DFT results

- orthorhombic Sc$_2$Se$_2$S [Fddd]: HSE06 calculated band gap 1.55 eV
- monoclinic Hf$_2$O(AsO$_4$)$_2$ [C2/m]: DD-r²SCANH with spin-orbit coupling calculated band gap 7.93 eV
- tetragonal SrCu$_4$Sn$_2$ [I4/mcm]: r2SCAN calculated band gap 0.00 eV
- orthorhombic LiHgCl$_3$ [Pnma]: HSE06 calculated band gap 3.90 eV